First-principles data

- Nd₃S₂Br₅ (Pnma): r2SCAN+rVV10 electron effective mass for density of states calculations 4.4 m₀, 300 K effective density of conduction-band states NC 2.3e+20 per cm³, energy difference between the first and second conduction bands 0.00 eV, hole effective mass mp* 2.3 m₀, DOS effective mass m*_DOS (holes) 5.1 m₀, Nv at 300 K 2.9e+20 per cm³
- Cu₃NiSr₂Si₂ (P3m1): r2SCAN meta-GGA interband ε2 at 0.5 eV 39, interband ε2 at 0.75 eV 28, interband ε2 at 1 eV 15, interband ε2 at 1.25 eV 9.6, interband ε2 at 1.5 eV 14, interband ε2 at 2 eV 9.0
- K₂Si₂S₅ (C2/c): r2SCAN+rVV10 formation energy per atom -1.17 eV atom⁻¹
- TbCsTe₂ (P6₃/mmc): HSE06 hybrid DFT (remark: 4f levels left out) calculated direct band gap 2.75 eV, calculated Eg^SOC 1.62 eV, calculated direct band gap with SOC 2.44 eV
- Sb₄Te₃ (R3̄m): r2SCAN+rVV10 average Bader volume of Sb 28.8 Å3, average Bader volume of Te 36.6 Å3
- La2Co3NiSi4 (P-4m2): r2SCAN meta-GGA average Bader volume of La 20.0 Å3, average Bader volume of Co 14.1 Å3, average Bader volume of Ni 14.2 Å3, average Bader volume of Si 16.6 Å3
- Li2NH (Pnma): r2SCAN meta-GGA H quadrupolar coupling magnitude 0.255 MHz, highest-frequency H NQR line 0.196 MHz
- Au₂La₃Ca (Pmc2₁): r2SCAN meta-GGA DOS(EF) 1.07 per eV per atom
- Zn₁₄AgSc (Amm2): r2SCAN meta-GGA wavelength of the reflectance dip 600 nm, dip reflectance 73 %
- NbCs₂Br₂Cl₄ (I4/mmm): r2SCAN+rVV10 Nv at 300 K 3.8e+19 per cm³, VB1–VB2 splitting in the spin channel of the VBM 2.45 eV, absolute VBM↑–VBM↓ separation 2.09 eV
- AlZr₄Ge (I422): r2SCAN meta-GGA L* value 76, a* 1, b* (CIELAB color) -1, chroma in the CIE L*a*b* colour space 1
- GaScS₃ (Pnma): r2SCAN meta-GGA mean atomic volume 23.1 Å^3/atom
- C₃H₁₀I₃NO₃Pb (C2): r2SCAN+rVV10 electron band mass 0.28 m₀
- RuV₂Hf₂ (I4/mmm), Mössbauer signal from 99Ru nuclei: r2SCAN meta-GGA Ru Mössbauer shift δ (w.r.t. Ru metal) -0.06 mm/s, Mössbauer quadrupole coupling of ruthenium -0.19 mm/s, ruthenium electric field gradient (Vzz) -2.43 ×10²¹ V/m², asymmetry parameter η of the Ru EFG tensor 0.31
- WRb₂Br₆ (C2/m): r2SCAN+U+rVV10 W-site μ_spin magnitude (incl. SOC) 1.36 μ_B
- RhPdLiF₆ (P3̄1c): r2SCAN meta-GGA average Bader volume of Li 2.8 Å3, average Bader volume of Pd 14.8 Å3, average Bader volume of Rh 11.8 Å3, average Bader volume of F 12.7 Å3